With r2SCAN, we obtain for Rb2ZrI6O18 (space group #148) (remark: without LO-TO splitting) a highest zone-center phonon frequency of 861 cm-1.

Calculations on BiF3 (space group #165) with r2SCAN (remark: has imaginary modes; without LO-TO splitting) yield a highest zone-center phonon frequency of 439 cm-1.

Calculations on ordered Hg0.5Zn0.5S (space group #26) with r2SCAN (remark: without LO-TO splitting) yield a highest zone-center phonon frequency of 323 cm-1.

With r2SCAN+rVV10, we obtain for Cd2HgMgS4 (space group #121) (remark: without LO-TO splitting) a highest zone-center phonon frequency of 353 cm-1.

Calculations on MnSiS4 (space group #12) with r2SCAN+rVV10 (remark: without LO-TO splitting) yield a highest zone-center phonon frequency of 476 cm-1.

With r2SCAN, we obtain for FeLaSi (space group #129) (remark: without LO-TO splitting) a highest zone-center phonon frequency of 332 cm-1.

Calculations on AgCuIn2Se4 (space group I-4) with r2SCAN+rVV10 (remark: without LO-TO splitting) yield a highest zone-center phonon frequency of 216 cm-1.

Calculations on ordered Hf0.5Ti0.5N (space group #141) with r2SCAN (remark: without LO-TO splitting) yield a highest zone-center phonon frequency of 555 cm-1.

Calculations on Y3GdO6 (space group #5) with r2SCAN (remark: without LO-TO splitting) yield a highest zone-center phonon frequency of 586 cm-1.

Calculations on BiMg2AlO6 (space group R3) with r2SCAN (remark: without LO-TO splitting) yield a highest zone-center phonon frequency of 660 cm-1.

With r2SCAN, we obtain for Nb2Sr3O8 (space group #166) (remark: has imaginary modes; without LO-TO splitting) a highest zone-center phonon frequency of 880 cm-1.

With r2SCAN, we obtain for TaFeRuGa (space group F-43m) (remark: without LO-TO splitting) a highest zone-center phonon frequency of 272 cm-1.